We ran LAK ΔSCF on r2SCAN geometries on an O atom (of a hydroxyl; neighbours Zn at 1.95 Å (which has 4 O), Zn at 2.24 Å (5 O), In at 2.25 Å (6 O); H at 0.967 Å; 0.97 Å from the defect) at interstitial H (charge -1; as a hydroxyl; nearest metals Zn at 2.4 Å, Zn at 2.4 Å, In at 2.5 Å, Ga at 2.6 Å and In at 2.6 Å) in InGaZnO4 quenched into the amorphous state at 270 K ps⁻¹ (remark: a learned potential made the glass; metals trap two of the electrons, and in HSE06 such forms are almost never as stable as charge +1; without the cell's charged background, about 0.2 eV higher per unit of positive charge) and found that its core-level O 1s binding-energy shift (relative to its element's mean in the defect-free film) is 1.07 eV.